When GdCo3O6 [C2/m] is calculated with r2SCAN+U, the mean electron mass is 1.30 electron masses.
We ran DFT (r2SCAN) on rock-salt lanthanum nitride and found that its elastic constant (C11) is 223 GPa, its elastic constant (C12) is 86.0 GPa and its elastic constant (C44) is 74.3 GPa.
We ran DFT (r2SCAN) on Ca<sub>3</sub>Cu<sub>7</sub>Al<sub>2</sub> [No. 166] and found that its permittivity at 633 nm (ε1) is -10 and its permittivity at 633 nm (ε2) is 10.
When NpNi<sub>2</sub>Si<sub>2</sub> [No. 139] is calculated with DFT (r2SCAN), the energy of formation is -0.72 eV per atom.
We ran r2SCAN+U on NiP2TeO9 [Pnma] and found that its electron density of states mass is 1.1 m_e, its effective density of conduction states at 300 K is 2.8e+19 per cm³, its distance to the next conduction band of its spin is 0.10 eV, its hole mass is 17 m_e, its hole density of states mass is 14 m_e and its effective density of valence states at 300 K is 1.3e+21 per cm³.
When DyCo(CN)<sub>6</sub>·4H<sub>2</sub>O [No. 63] is calculated with r2SCAN+rVV10 shifted to the HSE06 gap, the refractive index at long wavelengths is 1.64, the electronic permittivity is 2.69, the refractive index at 589 nm is 1.66, the birefringence at long wavelengths is 0.009, the birefringence at 589 nm is 0.010 and the Abbe number is 52.
When Ca2(SO3)2·H2O [Pbcn] is calculated with DFT (r2SCAN), the gap slope with pressure is 14.5 meV/GPa, the computed gap slope with log volume is -0.80 eV, the computed least direct gap slope with log volume is -0.96 eV and the hydrostatic bulk modulus is 55.1 GPa.
We ran DFT (r2SCAN) on LiRh2Zn3 [Cmmm] and found that its width of hyperbolic range is 0.00 eV and its mean interband ε2 from 800 to 2500 nm is 25.
We ran DFT (r2SCAN) on Nb<sub>3</sub>WS<sub>6</sub> [No. 182] and found that its mean Bader basin volume (Nb) is 13.3 Å³, its mean Bader basin volume (W) is 14.1 Å³ and its mean Bader basin volume (S) is 20.6 Å³.
When Hg3TiO2F6 [R-3m] is calculated with r2SCAN+rVV10, the electron mass (in the ab plane) is 0.30 m_e and the electron mass (along c) is 0.80 m_e.
We ran DFT (r2SCAN) on La<sub>3</sub>Si [No. 63] and found that its elastic constant (C11) is 70.4 GPa, its elastic constant (C12) is 19.9 GPa, its elastic constant (C13) is 23.8 GPa, its elastic constant (C22) is 42.9 GPa, its elastic constant (C23) is 25.6 GPa and its elastic constant (C33) is 62.9 GPa.
When K5RbI6 [C2/m] is calculated with r2SCAN+rVV10, the electron density of states mass is 0.34 m_e, the effective density of conduction states at 300 K is 4.9e+18 per cm³, the distance to the next conduction band is 1.25 eV, the hole mass is 2.4 m_e, the hole density of states mass is 4.0 m_e and the effective density of valence states at 300 K is 2e+20 per cm³.
We ran DFT (r2SCAN) on Sc3SbO7 [Cmcm] and found that its bulk modulus is 188 GPa.
We ran r2SCAN + spin-orbit coupling on La<sub>2</sub>SnCl<sub>2</sub> [No. 164] and found that its valence spin splitting is 0.00 meV, its valence spin splitting coefficient α is 0.00 eV Å, its conduction spin splitting is 0.00 meV and its conduction spin splitting coefficient α is 0.00 eV Å.
When Cs<sub>2</sub>UOI<sub>5</sub> [No. 107] is calculated with r2SCAN+U, the nearest neighbours (U–O) is 1.79 Å, the nearest neighbours (U–I) is 2.97 Å and the nearest neighbours (Cs–I) is 4.15 Å.
When C<sub>8</sub>H<sub>20</sub>Cl<sub>2</sub>N<sub>2</sub>O<sub>3</sub>Pt [No. 2] is calculated with r2SCAN+rVV10, the mean Bader basin volume (N) is 9.3 Å³, the mean Bader basin volume (H) is 5.5 Å³, the mean Bader basin volume (Pt) is 13.4 Å³, the mean Bader basin volume (C) is 8.2 Å³, the mean Bader basin volume (O) is 15.4 Å³ and the mean Bader basin volume (Cl) is 29.8 Å³.
When LaCu(SO<sub>4</sub>)<sub>2</sub> [No. 164] is calculated with DFT (r2SCAN), the electrons per atom (filled shells, S 3p) is 1.2, the band centre from the valence band top (filled shells, S 3p) is -9.69 eV, the electrons per atom (filled shells, O 2p) is 4.6 and the band centre from the valence band top (filled shells, O 2p) is -6.25 eV.
When Zn<sub>4</sub>MnO<sub>5</sub> [No. 156] is calculated with r2SCAN+U, the bulk over shear modulus is 3.76, the longitudinal sound speed is 5.94 km/s, the transverse sound speed is 2.63 km/s, the mean sound speed is 2.97 km/s, the Debye temperature is 385 K and the minimum lattice thermal conductivity is 1.2 W/(m K).
We ran r2SCAN+U+rVV10 on Fr2VCl6 [I4/mmm] and found that its mean spins with what they induce (V) is 1 μB.
When Y<sub>2</sub>Pt<sub>2</sub>Zn [No. 71] is calculated with DFT (r2SCAN), the shear modulus is 40.5 GPa, the Young's modulus is 109 GPa, the Poisson ratio is 0.35, the density is 10.2 g/cm³, the hydrostatic bulk modulus is 118 GPa and the universal anisotropy index is 0.72.
When MgNiIn3 [P21/m] is calculated with DFT (r2SCAN), the colour CIELAB (L*) is 85, the colour CIELAB (a*) is 2, the colour CIELAB (b*) is 1 and the colour CIELAB (C*) is 2.
We ran r2SCAN+rVV10 on C8H10N4O2 [P-1] and found that its electron mass (at 3° from [111]) is 1.9 m_e, its electron mass (at 5° from [11−1]) is 10 m_e and its electron mass (at 10° from [1−10]) is 35 m_e.
We ran r2SCAN+rVV10 on Ra<sub>2</sub>NF [No. 166] and found that its distance to the next valence band is 0.17 eV.
When BaBe<sub>2</sub>MnF<sub>8</sub> [No. 12] is calculated with r2SCAN+U, the electron density of states mass is 0.38 m_e, the effective density of conduction states at 300 K is 5.8e+18 per cm³, the distance to the next conduction band of its spin is 1.58 eV, the distance to the conduction bottom of the other spin is 0.19 eV, the hole mass is 38 m_e and the hole density of states mass is 18 m_e.